Simulation summary

DFT-r2SCAN predicts that orthorhombic Zr₃SnP (Cmcm) has an average volume of zirconium atoms by Bader partitioning of 17.4 Å^3, an average volume of tin atoms by Bader partitioning of 31.8 Å^3 and an average volume of phosphorus atoms by Bader partitioning of 23.4 Å^3. DFT-r2SCAN predicts that orthorhombic TaNbBeB (Amm2) has an electronic density of states N(EF) with SO coupling of 0.37 per eV per atom and an E_coh with spin-orbit coupling of 6.57 eV/atom. DFT-r2SCAN predicts that monoclinic ScTa(PO₄)₂(SO₄) (Cc) has an electron effective mass for density of states calculations of 5.5 mₑ, an effective density of states in the conduction band at 300 K of 3.3e+20 cm⁻³, a CB1–CB2 separation of 0.10 eV, a valence-band hole effective mass of 4.9 mₑ, a hole DOS effective mass of 5.4 mₑ and an effective density of states in the valence band at 300 K of 3.1e+20 cm⁻³. DFT-r2SCAN gives orthorhombic CeMgRuRh (Pmmm) a spectral position of the reflectivity minimum of 440 nm and a R_min at the reflectivity dip of 52 %.